Nb3NiC [Cmcm]; r2SCAN; R at λ = 450 nm: 48 %; R at λ = 550 nm: 52 %; R at λ = 633 nm: 59 %; R at λ = 650 nm: 60 %